Simulation summary

gas-phase reaction RuCl3 + SiH4 → RuHCl2 + SiH3Cl; transition-state theory on ωB97M-V//PBE0-D3(BJ) (remark: not checked against measurements; unsure, as CCSD(T) disagrees; the reactants first form a complex; oxidative addition wasn't searched); log10 of the effective first-order rate constant in s⁻¹ for 100 Pa of coreactant at 200 °C: 4.1; log10 of the effective first-order rate constant in s⁻¹ for 100 Pa of coreactant at 300 °C: 3.9; log10 of the effective first-order rate constant in s⁻¹ for 100 Pa of coreactant at 400 °C: 3.7